DFT results

crystal & space group & system & method & result & expt. \\
\hline
LiAgIn$_2$Te$_4$ & I-4, no. 82 & - & GGA-PBEsol & lowest optical phonon at the zone centre (negative if imaginary) 33.78 cm⁻¹ & - \\
Cs2PbPBr & Cmmm & - & GGA-PBE & volume 45.4 Å³ per atom & - \\
Tl$_3$AsSe$_3$ (thallium arsenic selenide) & R3m, no. 160 & -1% (10-10) biaxial strain & HSE06@PBE & calculated smallest direct gap 1.408 eV & unstrained Tl3AsSe3 (R3m): band gap = 1.3 eV \\
SrMg2Bi2 & P-3m1 & - & LDA & volume 30.6 Å³ per atom & - \\